## amorphous oxide of In and Ga in the atomic ratio 2:1, O atom (bonded to 3 In; 3.86 Å from the defect) at interstitial H (charge -1; as a hydroxyl; nearest metals Ga at 2.4 Å, In at 2.5 Å, Ga at 2.6 Å, In at 2.6 Å and In at 2.7 Å)
r²SCAN results
remark: such values missed their lab check; a learned potential made the glass; metals trap two of the electrons, and in HSE06 such forms are almost never as stable as charge +1
NQCC C_Q for ¹⁷O: -2.09 MHz
EFG asymmetry parameter η: 0.76